Q: What does MACE-MPA-0 (machine-learned potential) give for v_Cd[0] (next to 1 Se and 3 Te) in monoclinic ZnCd3SeTe3 (Pm) (32-atom cell, from the pure elements)?
A: The E_f is 1.4 eV.

Q: What does HSE06 give for v_Mn[0] (next to 4 Nb and 4 Ta) in tetragonal Mn3Nb2Ta (P4/mmm) (24-atom cell, from the pure elements) (remark: doubtful: it includes the strain energy of another functional's geometry)?
A: The E_f is 1.2 eV.